Within r²SCAN+rVV10, K3I2Br (No. 164) is found to have a theoretical density of 3.11 g/cm³, an energy relative to the most stable decomposition products of 5 meV/atom and a cohesive energy per atom of 2.98 eV per atom. Within r²SCAN+U, a neutral oxygen vacancy defect in wolframite-type MgMoO4 (No. 13) is found to have a ΔM_tot per vacancy of 2 Bohr magnetons. Within DFT (r2SCAN), Y7HfSi8O28 (No. 1) is found to have a formation energy of -3.44 eV per atom. Within hybrid DFT (HSE06), chalcopyrite CuAlSe2 (I-42d) is found to have a computed electronic band gap of 2.33 eV. Experimentally, it has a band gap of 2.7 eV (chalcopyrite, direct). Mg(IO3)2 (P21) was studied in hybrid DFT (HSE06), where its computed direct band gap equals 5.11 eV. HfSn2O6 (Pnnm) was studied in DFT (r2SCAN), where its K_0 equals 214 GPa. Within an optimally tuned hybrid (PBE-based), Tl3AsO4 (P63) is found to have a tuned amount of Fock exchange in the short range of 23.4 % and a spread of the Wannier function used for tuning of 5.82 Å². A (331) slab of half-Heusler MgAuSn (No. 216) was studied in r²SCAN+rVV10, where its γ_surf equals 1.08 J m-2. antiperovskite La3InO (Pm-3m) was studied in r²SCAN+rVV10, where its modulus of rigidity (G) equals 41 GPa and its E-modulus equals 105 GPa. Within r²SCAN+rVV10, Sr3Bi2Se6 (No. 166) is found to have a computed electronic band gap of 0.96 eV. Within r²SCAN+rVV10, ordered Mg0.5Cd0.5Se (No. 33) is found to have a volume of 27.2 A^3/atom. A neutral Lu vacancy in LuAlO3 (Pnma) was studied in DFT (r2SCAN), where its ΔM_tot per vacancy equals 3 Bohr magnetons. alpha′-NaV2O5 was studied in r²SCAN+U, where its magnetization M equals 0.00 Bohr magnetons per atom. Within r²SCAN+D4, a (201) slab of BiSe2 (No. 12) (remark: perhaps lowered by a distortion) is found to have a γ_surf of 0.44 J m-2. A (110) slab of Nb6GaSn (No. 200) was studied in DFT (r2SCAN), where its γ_surf equals 2.09 J m-2. Ba11W4O23 (No. 1) was studied in DFT (r2SCAN), where its magnetization M equals 0.00 Bohr magnetons per atom. Within DFT (r2SCAN), Hf2TiN2 (Immm) is found to have a volume of 13.0 A^3/atom. A (110) slab of Ag2HgGeTeSe3 (No. 8) was studied in DFT (r2SCAN), where its γ_surf equals 0.24 J m-2. Within DFT (r2SCAN), GaTi3N2 (No. 194) is found to have a magnetization M of 0.00 Bohr magnetons per atom. Within r²SCAN+rVV10, Ca3EuO4 (No. 123) is found to have a formation energy of -3.21 eV per atom. Within DFT (r2SCAN), K2Cu2Te5 (Cmcm) is found to have a magnetization M of 0.00 Bohr magnetons per atom. Within r²SCAN+rVV10, a (01-18) slab of ordered MgTe0.25Se0.75 (No. 166) is found to have an IP of 4.55 eV. Within DFT (r2SCAN), ScMgAu2Si2 (No. 187) is found to have a formation energy of -0.61 eV per atom. Within the study of a defect (r²SCAN, along one configuration coordinate), a germanium dopant on a niobium site in Ca2Nb2O7 (No. 4) is found to have a defect emission linewidth (FWHM) at T = 300 K of 0.75 eV and a Huang-Rhys factor of the defect of 28.2.